crystal  symmetry  functional  result
Ga8As7P  P3m1  HSE06@PBE  calculated Eg 1.34 eV
GeSc2S2Te2  I-4m2  PET-MAD-S 1.6 (machine-learned potential)  atomic volume 25.4 A^3/atom